DFT results

transition-state theory on optB88-vdW//r2SCAN+rVV10 run on clean (100) surface of TiN, reaction [C4H7O2]* + MoO2Cl2 → Cl* + [C4H7O2]MoO2Cl* at a full inhibitor layer of butanoic acid (bound by nPrCOOH → C4H7O2* + ½ H2; 5.6 per nm²), in-plane cell area 1.78 nm², pressure of the gas 10 Pa (remark: not checked against measurements; from a constrained structure, not a true saddle; in the adsorbed product the ligand only bridges to the surface; the adsorbed precursor is ionized, so this holds only at about one per cell; the constraint may raise the top; the product can fall back, so it assumes a further step that takes 1 s; with estimated vibrations) finished: common logarithm of the net per-site reaction rate in s⁻¹ at 250 °C, competition from other reactions ignored = -19.9, common logarithm of the net per-site reaction rate in s⁻¹ at 400 °C, competition from other reactions ignored = -18.8, common logarithm of the net per-site reaction rate in s⁻¹ at 550 °C, competition from other reactions ignored = -18.2
transition-state theory on optB88-vdW//r2SCAN+rVV10 run on bare W(110), reaction MoOCl4 → MoOCl3* + Cl* at a full inhibitor layer of butanethiol (bound by BuSH → C4H9S* + ½ H2; 6.1 per nm²), 1.48 nm² cell, gas at 10 Pa (remark: not checked against measurements; each molecule is taken to wait as the bound ion; from a constrained structure, not a true saddle; the adsorbed precursor is ionized, so this holds only at about one per cell; the inhibitors move aside, over an unknown barrier; the product can fall back, so it assumes a further step that takes 1 s; the top may be a constrained point on the way into the layer; with estimated vibrations) finished: common logarithm of the net per-site reaction rate in s⁻¹ at 250 °C, competition from other reactions ignored = -15.0, common logarithm of the net per-site reaction rate in s⁻¹ at 400 °C, competition from other reactions ignored = -12.2, common logarithm of the net per-site reaction rate in s⁻¹ at 550 °C, competition from other reactions ignored = -12.4
transition-state theory on r2SCAN+rVV10 run on wurtzite CoO(0001) with 5.7 bridging OH per nm² (a model of cobalt's native oxide), carrying the product of Ru(dmbd)(CO)3 → Ru(dmbd)(CO)2* + CO, H2 adsorbed, in-plane cell area 1.40 nm², pressure of the gas 10 Pa (remark: not checked against measurements) finished: log10 θ_mol,eq (fractional, non-reactive) at 250 °C = -7.6
r2SCAN+rVV10 run on a-SiO2 with 4.1 F/nm², reaction F* + Hf(MeCp)2Me(OMe) → Me* + Hf(MeCp)2F(OMe) (Hf(MeCp)2Me(OMe) = methoxo(methyl)bis(methylcyclopentadienyl)hafnium), surface cell area 1.45 nm² (remark: one patch of a glass that a learned potential made; the slab has a lower form) finished: Bader partial charge on the reacting Si atom in the transition-state structure = 3.30 e, Bader partial charge on the reacting F atom in the transition-state structure = -0.89 e, Bader partial charge on the reacting Hf atom in the transition-state structure = 2.31 e, Bader partial charge on the reacting C atom in the transition-state structure = -0.60 e
transition-state theory on rev-vdW-DF2//r2SCAN+rVV10 run on pristine Cu(111), reaction [C6H6N]* + AlEt3 → Et* + [C6H6N]AlEt2 (AlEt3 = triethylaluminium) at a full inhibitor layer of aniline (bound by aniline → C6H6N* + ½ H2; 5.4 per nm²), less one molecule per cell,, in-plane cell area 1.48 nm², pressure of the gas 10 Pa (remark: not checked against measurements; a lower path may exist; from a constrained structure, not a true saddle; the final products' energy is unknown; with estimated vibrations) finished: common logarithm of the net per-site reaction rate in s⁻¹ at 150 °C, competition from other reactions ignored = -26.3, common logarithm of the net per-site reaction rate in s⁻¹ at 250 °C, competition from other reactions ignored = -21.6, common logarithm of the net per-site reaction rate in s⁻¹ at 350 °C, competition from other reactions ignored = -18.4
transition-state theory on HSE06-D3(BJ)//r2SCAN+rVV10 run on hydroxylated m-ZrO2(-111) slab carrying 4.5 bridging OH per nm², reaction C2H5O* + H2O → EtOH + OH* at a full inhibitor layer of ethanol (bound by EtOH + OH* → C2H5O* + H2O; 4.5 per nm²), in-plane cell area 1.33 nm², pressure of the gas 10 Pa (remark: r2SCAN+rVV10 missed its lab check on layers' densities and losses; other bonds change too) finished: Arrhenius desorption energy E_des of the gaseous product, T = 250 °C = 0.67 eV, base-10 logarithm of the product desorption rate constant in s⁻¹ at 250 °C = 11.5
transition-state theory on HSE06-D3(BJ)//r2SCAN+rVV10 run on non-crystalline HfO2 with 6.7 surface OH groups per square nanometer, reaction HfCl4 → HfCl3* + Cl* at a full inhibitor layer of FC6H4NH2 (bound by FC6H4NH2 + OH* → C6H5NF* + H2O; 3.3 per nm²), in-plane cell area 1.19 nm², pressure of the gas 10 Pa (remark: not checked against measurements; from a constrained structure, not a true saddle; one patch of a glass that a learned potential made; the top may be a constrained point on the way into the layer; the top of the way in, as none of the reaction's own was located; with estimated vibrations) finished: log10 of the rate constant from the adsorbed state in s⁻¹ at 250 °C = 5.4
transition-state theory on HSE06-D3(BJ)//r2SCAN+rVV10 run on non-crystalline Al2O3 with 7.2 surface OH groups per square nanometer, reaction O-H* + MoO2(acac)2 → O-MoO2(acac)* + Hacac (MoO2(acac)2 = bis(acetylacetonato)dioxomolybdenum) at a full inhibitor layer of bis(dimethylamino)dimethylsilane (bound by SiMe2(NMe2)2 + H* → SiC4H12N* + C2H7N; 1.8 per nm²), less one molecule per cell,, in-plane cell area 1.11 nm², pressure of the gas 10 Pa (remark: not checked against measurements; one patch of a glass that a learned potential made; the slab has a lower form; with estimated vibrations) finished: Arrhenius desorption energy E_des of the gaseous product, T = 250 °C = 0.62 eV, base-10 logarithm of the product desorption rate constant in s⁻¹ at 250 °C = 12.0